DFT results

vdW-DF-cx predicts that Pt2Te (P6_3/mmc, No. 194) (uniaxially strained by +4.5% along [1-100], zero transverse strain) has an electronic density of states near the Fermi level (within about 0.2 eV) of 0.532 states/eV per atom. rev-vdW-DF2 predicts that ordered Mo0.25W0.75 (Immm, No. 71) has an electronic density of states near the Fermi level (within about 0.2 eV) of 0.490 states/eV per atom and an average band velocity magnitude at EF of 7.251 10⁵ m/s. optB88-vdW gives Heusler ScPd2In (Fm-3m) (on the lattice of TiPd2In) an electronic density of states near the Fermi level (within about 0.2 eV) of 0.495 states/eV per atom and an average band velocity magnitude at EF of 6.408 10⁵ m/s. HSE03 predicts that YOs (P63/mmc) has an electronic density of states near the Fermi level (within about 0.2 eV) of 0.378 states/eV per atom and an average band velocity magnitude at EF of 7.310 10⁵ m/s.